Calculated properties

Compound & Symmetry & System & Method & Volume [A^3/atom] \\
\hline
MgPtPd2 & P4/mmm & -1% biaxial strain in the (001) plane & optPBE-vdW & 15.6 \\